Computed values

crystal & symmetry & system & theory & remark & highest phonon wavenumber at q = 0 (without LO–TO splitting) [cm-1] \\
\hline
tetragonal NiCo₂GeSi₂ & P4mm & lattice fixed to that of RuCo₂GeSi₂ & GGA-PBEsol & without LO-TO splitting & 348 \\
orthorhombic BeHgZnTe₃ & Imm2 & - & r²SCAN & without LO-TO splitting & 439 \\
monoclinic InAl₃As₂SbP & Pm & - & PET-MAD-S 1.6 (machine-learned potential) & without LO-TO splitting & 372 \\
hexagonal cesium vanadium trichloride & - & - & PBE0 & not the ground state; without LO-TO splitting & 321 \\
cubic Sc₆Al₂O & Fm-3m & - & HSE & without LO-TO splitting & 426 \\
trigonal AlAsSiSe & P3m1 & under uniaxial strain of -1% in the [11-20] direction & HSE06+D3 & without LO-TO splitting & 508 \\
hexagonal HfZrVN₃ & P-6m2 & - & PET-MAD-S 1.6 (machine-learned potential) & without LO-TO splitting & 707 \\
orthorhombic cobalt monoboride & Pnma & -1.6% isotropic strain within the (001) plane & GGA-PBEsol & without LO-TO splitting & 761 \\
SrMg2H6 & P-31m & -1.5% biaxial strain in the (11-20) plane & GGA-PBEsol & without LO-TO splitting & 1341 \\
orthorhombic Cd₂Zn₃S₂Se₃ & Imm2 & +0.5% isotropic strain within the (001) plane & GGA-PBEsol & without LO-TO splitting & 294 \\
SnSe2 & I-42d & -4.5% uniaxial strain along [110] & AM05 & without LO-TO splitting & 240 \\
AlBP2 & R3m & - & PET-OMat-S (machine-learned potential) & without LO-TO splitting & 704 \\